Calculated properties

Compound & Method & Remark & Acceptor depth [eV] \\
\hline
lithium-doped Cu2O with a dopant concentration of 10^18.5 cm⁻³, grown at 800 °C and anion share 1 & VASP (PBEsol) & - & 0.145 \\
GaN grown in a hydrogen ambient (10^0 bar, 1180 °C, anion share 1) with Mg at a doping level of 10^15.2 cm⁻³ and given a post-growth anneal at 900 °C & VASP (PBEsol with hybrid band edges) & hydrogen from H2 or its compound with the anion, whichever gives it the lower chemical potential & 0.529 \\